DFT results

Within LAK on r²SCAN geometries, an O atom (bonded to 3 In and 1 Zn at 2.01 to 2.29 Å) in InGaZnO$_4$ in a low-density amorphous state at 5.24 g/cm³ (pristine, quenched model 1) (remark: such values missed their lab check; a learned potential made the glass) is found to have an electric quadrupole coupling constant C_Q of the O-17 nucleus of 1.91 MHz.